First-principles data

## reaction of gaseous TiBr4 with 2 Si2H6(g) to give solid TiSi2, 2 SiBr2(g) and 6 H2(g)
ωB97M(2) with measured sublimation enthalpies and rev-vdW-DF2's formation energy of the solid results
remark: the same calculation in ωB97M-V missed its lab check
ΔH_298K for the reaction: 1.83 eV

## P42/nmc tetragonal ZrO2:(Al,F), Al on 12.5% of cation sites, F on 6.25% of anion sites, unstressed, disorder represented by a single Zr28Al4O60F4 quasirandom cell
hybrid DFT (HSE06) results
remark: not checked against measurements; the tetragonal cell is distorted, and is tetragonal only on average
short lattice constant of the pseudocubic cell: 5.032 angstrom
median of the three pseudocubic lattice parameters: 5.064 angstrom
longest pseudocubic lattice parameter: 5.227 angstrom